Computed values

- CsBrF2 in #194: r²SCAN+D3(BJ) mean high-frequency relative permittivity 2.150, mean long-wavelength refractive index 1.466, refractive index difference ne − no 0.179